NbSTe, sheet / HSEsol / calculated VBM–CBM gap: 0.00 eV
Mn1 O4 Si1 [Cmmm], Fe on the Mn site (FeMn), sublattice concentration 1/6 / PBE / length of lattice vector a: 6.156 Å / cell parameter along the b axis: 6.167 Å / unit-cell edge length c: 2.759 Å / mean dopant–neighbour distance over the 6 closest atoms: 1.885 Å / relative change in volume per atom: -0.287 %